crystal; symmetry; theory; resistivity at 300 K [μΩ cm]
La2Ni2GeP; #187; GGA-PBEsol; 56